initially bare cubic TaN(100), then modified (N replaced by 3 Cl: 1.3 per nm²), recoil ejection of Cl from the surface, Cl recoil perpendicular to and away from the surface, outermost site, 1 Cl–Ta surface bond, cell area 0.77 nm², 0 K by r²SCAN molecular dynamics (remark: not checked against measurements; r2SCAN probably overstates the slab's magnetism) → outward kinetic energy left to the Cl once it has escaped (estimated after a recoil of 6.761 eV) 2.18 eV